DFT results

We ran PBEsol on arsenic on a lattice site in diamond (C) (1 in every 54 substituted) (remark: doubtful: it includes the strain energy of another functional's geometry) and found that its energy of substitution is 9.97 eV.
We ran r2SCAN+D3(BJ) on a substitutional magnesium impurity at the antimony site (3-fold site) in orthorhombic Sb2SSeI2 in Pmn21 (1 in every 8 substituted) (remark: doubtful: it includes the strain energy of another functional's geometry) and found that its energy of substitution is -1.16 eV.
When Ge substituting for N (next to 3 Si and 1 Zn) in ZnSiN2 in P3m1 (1 in 18) is calculated with revPBE (remark: doubtful: it includes the strain energy of another functional's geometry), the energy of substitution is 3.51 eV.
When Sb substituting for Si (site 3 of 4) in Ge2Si in P3m1 (1 in 12) is calculated with PBE (remark: doubtful: it includes the strain energy of another functional's geometry), the energy of substitution is 0.83 eV.
We ran PBE on a substitutional chromium impurity at the manganese site in tetragonal Sc2MnSe4 in I41/amd (1 in every 4 substituted) and found that its energy of substitution is 0.88 eV.
We ran PBE on a substitutional nitrogen impurity at the sulfur site in rhombohedral ordered Ge0.5Sn0.5S0.5Te0.5 in R3m (1 in every 7 substituted) (remark: doubtful) and found that its energy of substitution is 2.35 eV.
We ran PBEsol on a substitutional tellurium impurity at the arsenic site in tetragonal MgCuAs in P4/nmm (1 in every 8 substituted) and found that its energy of substitution is 0.84 eV.
We ran vdW-DF-C09 on a substitutional copper impurity at the platinum site (next to 2 Li and 10 Pt) in cubic LiPt7 in Fm-3m (1 in every 28 substituted) (remark: doubtful: it includes the strain energy of another functional's geometry) and found that its energy of substitution is 0.15 eV.
We ran r²SCAN on Ge substituting for As (site 2 of 7) in In6Ga2PAs7 in Pm (1 in 14) and found that its energy of substitution is 1.47 eV.
We ran SevenNet-0+D3(BJ) (machine-learned potential) on a substitutional germanium impurity at the aluminum site in cubic CsAlO2 in Fd-3m (1 in every 8 substituted) and found that its energy of substitution is 3.81 eV.
When a substitutional silver impurity at the nickel site in cubic Ni3Si in Pm-3m (1 in every 24 substituted) is calculated with MACE-MPA-0 (machine-learned potential), the energy of substitution is 1.87 eV.
We ran SevenNet-l3i5 (machine-learned potential) on a substitutional silicon impurity at the nitrogen site (next to 3 Ge and 1 Sn) in orthorhombic SnGe2N4 in Imma (1 in every 16 substituted) and found that its energy of substitution is 1.68 eV.